Computed values

cubic Y3ZrO (#221)
functional: DFT-LDA
formation energy: -1.3 eV per atom

cubic NaMgP (#216), on the lattice of NaMgAs
functional: r²SCAN0
theoretical band gap: 2.9 eV

rhombohedral Ti2Pt2GeSi (#160)
functional: evGW0@r²SCAN
theoretical band gap: 1.5 eV

monoclinic BaCdH2O2F2 (#6)
functional: SevenNet-0 (machine-learned potential)
remark: without LO-TO splitting
highest zone-center phonon frequency: 3457 cm⁻¹

Y7ScO4 (C2)
functional: HSE06 hybrid DFT
formation energy: -2.0 eV per atom

orthorhombic Ni2Te (#63), +0.5% biaxial strain in the (010) plane
functional: rVV10
lowest optical phonon at the zone centre (negative if imaginary): 73.65 cm⁻¹

VAu3 (Pm-3m)
functional: PBEsol+DMFT
largest lasting moment of a d shell in the paramagnet: 3.336 μB
largest instantaneous moment of a d shell: 3.488 μB

AgP2 (P21/c)
functional: GGA-PBEsol
theoretical band gap: 0.6 eV